Simulation summary

Within r2SCAN+U+rVV10, K2MnSnBr6 (R-3) is found to have a m*_DOS (electrons) of 1.5 m₀, an effective conduction band density of states (300 K) of 4.4e+19 per cm³, a gap to the next-higher conduction band in the same spin channel of 0.23 eV, an effective mass of holes of 1.7 m₀, a mdh* of 2.4 m₀ and an effective density of states in the valence band at 300 K of 9.2e+19 per cm³.

Zr3BP (Cmcm) was studied in DFT-r2SCAN, where its formation energy per atom equals -0.99 eV atom⁻¹.